formula, space group, system, theory, remark, result
tetragonal cesium lead bromide, -, -2% uniaxial strain along [100], r2SCAN, -, "energy relative to the unstrained cell 0.793 meV/atom; uniaxial stress, positive in tension -0.289 GPa"
HfSiO4 (hafnium silicate), "F-43m, No. 216", "+2.4% uniaxial strain along [110], other dimensions held", SCAN+rVV10, -, "energy relative to the unstrained cell 6.141 meV/atom; uniaxial stress, positive in tension 3.713 GPa"
ScY5Sb6, "C2/m, No. 12", "+1.5% biaxial strain in the (001) plane, other dimensions held", PET-OMat-S (machine-learned potential), -, "energy relative to the unstrained cell 5.259 meV/atom; mean in-plane stress, positive in tension 1.854 GPa"
CuCo2Ca2O5, "Amm2, No. 38", +1% biaxial strain in the (001) plane, PET-OMat-S (machine-learned potential), -, "energy relative to the unstrained cell 0.933 meV/atom; mean in-plane stress, positive in tension 1.116 GPa"
Pd4Zr2HfAs4, "Pm, No. 6", +0.75% uniaxial strain along [001], r2SCAN, -, "energy relative to the unstrained cell 0.507 meV/atom; uniaxial stress, positive in tension 1.245 GPa"
HgCd4S4Te, "Cm, No. 8", -1.6% biaxial strain in the (001) plane, r2SCAN, -, "energy relative to the unstrained cell 2.811 meV/atom; mean in-plane stress, positive in tension -0.956 GPa"
Ca2SnO4 (calcium orthostannate), "Pbam, No. 55", +3% biaxial strain in the (010) plane, LAK, -, "energy relative to the unstrained cell 14.75 meV/atom; mean in-plane stress, positive in tension 6.096 GPa"
Cu2PtPdO4, "P2/m, No. 10", -2% uniaxial strain along [001], MACE-MPA-0 (machine-learned potential), -, "energy relative to the unstrained cell 2.112 meV/atom; uniaxial stress, positive in tension -2.922 GPa"
Ge4Sn4S2Te5Se, P2/m, "+3% biaxial strain in the (001) plane, other dimensions held", SOGGA, -, "energy relative to the unstrained cell 16.55 meV/atom; mean in-plane stress, positive in tension 3.392 GPa"
Ga7InTe3Se5, "P3m1, No. 156", "+3% biaxial strain in the (0001) plane, other dimensions held", rev-vdW-DF2, -, "energy relative to the unstrained cell 12.74 meV/atom; mean in-plane stress, positive in tension 2.430 GPa"
NbV4Rh5, P4/mmm, +2.4% uniaxial strain along [100], MACE-MPA-0 (machine-learned potential), -, "energy relative to the unstrained cell 6.908 meV/atom; uniaxial stress, positive in tension 6.207 GPa"
Ni3Pt2CoFe2, "Pmmm, No. 47", -1.5% uniaxial strain along [100], MACE-MPA-0 (machine-learned potential), -, "energy relative to the unstrained cell 1.771 meV/atom; uniaxial stress, positive in tension -2.898 GPa"
RhMn3, "P-4m2, No. 115", +1.8% shear strain between [001] and [110], MACE-MPA-0 (machine-learned potential), -, energy relative to the unstrained cell 1.685 meV/atom; shear stress 2.341 GPa
In5GaAl2N2P6, Cm, -2% uniaxial strain along [001], MACE-MPA-0 (machine-learned potential), -, "energy relative to the unstrained cell 2.685 meV/atom; uniaxial stress, positive in tension -1.971 GPa"
PtSn2S6, "C2/m, No. 12", -0.5% biaxial strain in the (001) plane, PET-OMat-S+D3(BJ) (machine-learned potential), -, "energy relative to the unstrained cell 0.264 meV/atom; mean in-plane stress, positive in tension -0.430 GPa"
C40 tungsten disilicide, -, -1.6% uniaxial strain along [1-100], PET-MAD-S 1.6 (machine-learned potential), -, "energy relative to the unstrained cell 4.265 meV/atom; uniaxial stress, positive in tension -6.638 GPa"
Ga2Sc3N5, "I-4m2, No. 119", -1.2% biaxial strain in the (001) plane, PET-MAD-S 1.6+D3(BJ) (machine-learned potential), -, "energy relative to the unstrained cell 2.206 meV/atom; mean in-plane stress, positive in tension -2.299 GPa"
IrCr8, "I4/mmm, No. 139", +3% uniaxial strain along [001], r2SCAN, doubtful, energy relative to the unstrained cell 13.54 meV/atom
Nb2TiZr3Ge4, "Amm2, No. 38", +2.25% shear strain between [001] and [010], PET-OMat-S (machine-learned potential), -, energy relative to the unstrained cell 1.973 meV/atom; shear stress 1.544 GPa
MgBa2S2Br2, "I4/mmm, No. 139", +3.6% biaxial strain in the (001) plane, r²SCAN+D4, doubtful: the reference from which the result counts may be unsound, energy relative to the unstrained cell 15.46 meV/atom
HgZnCd4Se5Te, "Cm, No. 8", -3% uniaxial strain along [001], r2SCAN, -, "energy relative to the unstrained cell 3.309 meV/atom; uniaxial stress, positive in tension -1.120 GPa"
TiCaGe2O7, "C2, No. 5", -0.5% biaxial strain in the (001) plane, PBEsol, -, "energy relative to the unstrained cell 0.435 meV/atom; mean in-plane stress, positive in tension -0.880 GPa"
HfIn2MgO6, "R-3, No. 148", -0.5% uniaxial strain along [1-100], PBEsol, -, "energy relative to the unstrained cell 0.229 meV/atom; uniaxial stress, positive in tension -1.007 GPa"
Mg4CaSr5Ba6, "C2/m, No. 12", -1% biaxial strain in the (010) plane, MACE-MPA-0 (machine-learned potential), -, "energy relative to the unstrained cell 0.656 meV/atom; mean in-plane stress, positive in tension -0.221 GPa"
Ir3Fe, "Pm-3m, No. 221", +0.8% uniaxial strain along [001], PET-OMat-S (machine-learned potential), -, "energy relative to the unstrained cell 0.741 meV/atom; uniaxial stress, positive in tension 2.161 GPa"
Sn4SO7, R3, +3% shear strain between [0001] and [1-100], PET-OMat-S+D3(BJ) (machine-learned potential), -, energy relative to the unstrained cell 2.708 meV/atom; shear stress 2.326 GPa
Al4Ag5, "Immm, No. 71", +2.4% biaxial strain in the (010) plane, EAM (force field), -, "energy relative to the unstrained cell 7.877 meV/atom; mean in-plane stress, positive in tension 2.900 GPa"
Cd2SeTe, "P3m1, No. 156", +1.5% shear strain between [0001] and [11-20], Stillinger-Weber (force field), -, energy relative to the unstrained cell 0.489 meV/atom; shear stress 0.336 GPa
CdPb3Se4, "P4/mmm, No. 123", "+2% biaxial strain in the (100) plane, other dimensions held", PBEsol, -, "energy relative to the unstrained cell 7.748 meV/atom; mean in-plane stress, positive in tension 2.298 GPa"
Co3Y, "R-3m, No. 166", +2.4% uniaxial strain along [0001], MACE-MPA-0 (machine-learned potential), -, "energy relative to the unstrained cell 3.937 meV/atom; uniaxial stress, positive in tension 3.625 GPa"
B2 PdMn, -, +1.2% biaxial strain in the (001) plane, HSE06, not the ground state; doubtful, energy relative to the unstrained cell -6.427 meV/atom
In3Al2P2Sb3, R3m, +2.4% uniaxial strain along [1-100], PET-OMat-S (machine-learned potential), -, "energy relative to the unstrained cell 3.518 meV/atom; uniaxial stress, positive in tension 1.561 GPa"